DFT results

Zr₃Ti₂Ga₃ (P6₃/mcm, #193) | r²SCAN | mean Bader charge (Zr) 1.09 e | mean Bader charge (Ti) 1.05 e | mean Bader charge (Ga) -1.79 e
Sr3CaN2I2 (Cm) | r2SCAN+rVV10 | electron mass (along b) 0.50 m_e | electron mass (at 7° from c) 0.51 m_e | electron mass (at 7° from the normal to the bc plane) 0.61 m_e